{"formula": "MgSnO2", "sg": "Cm", "case": "on the lattice of MgZnO2", "xc": "DFT-PBE", "computed band gap [eV]": 0.3}
{"formula": "HfGe₂SiO₈", "sg": "No. 65", "case": "under uniaxial strain of +1.2% in the [010] direction", "xc": "HSE06@PBE", "computed band gap [eV]": 4.1}